* SrNi₄Sn₂ (I4/mcm, no. 140), r2SCAN structure: r2SCAN + Boltzmann transport with a constant relaxation time (remark: this method missed its lab check on Hall coefficients for a constant mean free path) ordinary RH at 295 K (H ∥ a, low-field limit, negative if electron-like) -1.20 ×10⁻¹⁰ m³/C, normal Hall coefficient at 295 K in a weak magnetic field parallel to c (negative for n-type conduction) -2.35 ×10⁻¹⁰ m³/C, orientation-averaged normal Hall coefficient at 295 K (low field, negative for n-type conduction) -1.58 ×10⁻¹⁰ m³/C
* ZrTe (P-6m2): RPBE + Boltzmann transport with electron-phonon scattering (remark: the same calculation in r2SCAN missed its lab check on Hall coefficients for a constant mean free path; may not be converged) ordinary RH at 295 K (H ∥ a, low-field limit, negative if electron-like) 635 ×10⁻¹⁰ m³/C, normal Hall coefficient at 295 K in a weak magnetic field parallel to c (negative for n-type conduction) 134 ×10⁻¹⁰ m³/C, orientation-averaged normal Hall coefficient at 295 K (low field, negative for n-type conduction) 468 ×10⁻¹⁰ m³/C, Hall mobility μH limited by electron-phonon scattering (T = 295 K, from orientationally averaged quantities) 1000 cm²/(V s)
* Ni3Sn (Pmmn), axes a < c < b: r2SCAN + Boltzmann transport with electron-phonon scattering (remark: this method missed its lab check on Hall coefficients for a constant mean free path) ordinary RH at 295 K (H ∥ a, low-field limit, negative if electron-like) -0.360 ×10⁻¹⁰ m³/C, ordinary low-field Hall coefficient RH for B ∥ b at 295 K (negative for electrons) -0.070 ×10⁻¹⁰ m³/C, normal Hall coefficient at 295 K in a weak magnetic field parallel to c (negative for n-type conduction) 0.873 ×10⁻¹⁰ m³/C, orientation-averaged normal Hall coefficient at 295 K (low field, negative for n-type conduction) 0.148 ×10⁻¹⁰ m³/C, Hall mobility μH limited by electron-phonon scattering (T = 295 K, from orientationally averaged quantities) 1.9 cm²/(V s)
* CaCo2Si2 (I4/mmm), r2SCAN structure: PBEsol + Boltzmann transport with a constant mean free path (remark: the same calculation in r2SCAN missed its lab check) ordinary RH at 295 K (H ∥ a, low-field limit, negative if electron-like) 1.58 ×10⁻¹⁰ m³/C, normal Hall coefficient at 295 K in a weak magnetic field parallel to c (negative for n-type conduction) -5.02 ×10⁻¹⁰ m³/C, orientation-averaged normal Hall coefficient at 295 K (low field, negative for n-type conduction) -0.616 ×10⁻¹⁰ m³/C
* La₂Ni₂In (P4/mbm, no. 127), r2SCAN structure: r2SCAN + Boltzmann transport with a constant relaxation time (remark: this method missed its lab check on Hall coefficients for a constant mean free path; the mean Hall coefficient's sign depends on the scattering that is assumed) ordinary RH at 295 K (H ∥ a, low-field limit, negative if electron-like) 0.208 ×10⁻¹⁰ m³/C, normal Hall coefficient at 295 K in a weak magnetic field parallel to c (negative for n-type conduction) -0.740 ×10⁻¹⁰ m³/C, orientation-averaged normal Hall coefficient at 295 K (low field, negative for n-type conduction) -0.108 ×10⁻¹⁰ m³/C
* Y2CH2 (P-3m1), r2SCAN structure: HSE06 + Boltzmann transport with a constant mean free path (remark: the same calculation in r2SCAN missed its lab check; its Fermi surface is small, so slight doping could change this greatly; the mean Hall coefficient's sign depends on the scattering that is assumed) ordinary RH at 295 K (H ∥ a, low-field limit, negative if electron-like) -129 ×10⁻¹⁰ m³/C, normal Hall coefficient at 295 K in a weak magnetic field parallel to c (negative for n-type conduction) -87.2 ×10⁻¹⁰ m³/C, orientation-averaged normal Hall coefficient at 295 K (low field, negative for n-type conduction) -115 ×10⁻¹⁰ m³/C
* A15 Nb₃Ga (Pm-3n, no. 223), r2SCAN structure: LAK + Boltzmann transport with a constant relaxation time (remark: the same calculation in r2SCAN missed its lab check on Hall coefficients for a constant mean free path; the lattice has imaginary phonons at 295 K in one or more functionals; the mean Hall coefficient's sign depends on the scattering that is assumed) ordinary Hall effect (OHE) coefficient at 295 K (weak field, negative for electrons) 0.898 ×10⁻¹⁰ m³/C
* NaZn₄Sb₃ (P6₃/mmc, no. 194), r2SCAN structure: r2SCAN + Boltzmann transport with a constant mean free path (remark: this method missed its lab check; its Fermi surface is small, so slight doping could change this greatly; it has a gap, or nearly one, in some functional, so may be no metal; the mean Hall coefficient's sign depends on the scattering that is assumed; may not be converged; so anisotropic that a polycrystal's value can lie far from the mean) ordinary RH at 295 K (H ∥ a, low-field limit, negative if electron-like) 222 ×10⁻¹⁰ m³/C, normal Hall coefficient at 295 K in a weak magnetic field parallel to c (negative for n-type conduction) 95.9 ×10⁻¹⁰ m³/C, orientation-averaged normal Hall coefficient at 295 K (low field, negative for n-type conduction) 180 ×10⁻¹⁰ m³/C
* LaAuSn (P6₃mc, no. 186), r2SCAN structure: r2SCAN with spin–orbit coupling + Boltzmann transport with a constant relaxation time (remark: the same calculation in r2SCAN missed its lab check on Hall coefficients for a constant mean free path; its Fermi surface is small, so slight doping could change this greatly) ordinary RH at 295 K (H ∥ a, low-field limit, negative if electron-like) 344 ×10⁻¹⁰ m³/C, normal Hall coefficient at 295 K in a weak magnetic field parallel to c (negative for n-type conduction) 628 ×10⁻¹⁰ m³/C, orientation-averaged normal Hall coefficient at 295 K (low field, negative for n-type conduction) 439 ×10⁻¹⁰ m³/C
* Ba-I, r2SCAN structure: r2SCAN with spin–orbit coupling + Boltzmann transport with a constant relaxation time (remark: the same calculation in r2SCAN missed its lab check on Hall coefficients for a constant mean free path; the structure isn't fully relaxed) ordinary Hall effect (OHE) coefficient at 295 K (weak field, negative for electrons) 7.68 ×10⁻¹⁰ m³/C
* 1T''-NbTe₂, r2SCAN structure, axes b < c < a: LAK + Boltzmann transport with a constant mean free path (remark: the same calculation in r2SCAN missed its lab check; without dispersion, so weakly bound layers or chains may lie too far apart; so anisotropic that a polycrystal's value can lie far from the mean) orientation-averaged normal Hall coefficient at 295 K (low field, negative for n-type conduction) 0.729 ×10⁻¹⁰ m³/C
* Pt₂Ga (Pmma, no. 51), r2SCAN structure, axes b < c < a: PBEsol + Boltzmann transport with a constant mean free path (remark: the same calculation in r2SCAN missed its lab check) ordinary RH at 295 K (H ∥ a, low-field limit, negative if electron-like) -15.0 ×10⁻¹⁰ m³/C, ordinary low-field Hall coefficient RH for B ∥ b at 295 K (negative for electrons) -36.0 ×10⁻¹⁰ m³/C, normal Hall coefficient at 295 K in a weak magnetic field parallel to c (negative for n-type conduction) 13.1 ×10⁻¹⁰ m³/C, orientation-averaged normal Hall coefficient at 295 K (low field, negative for n-type conduction) -12.6 ×10⁻¹⁰ m³/C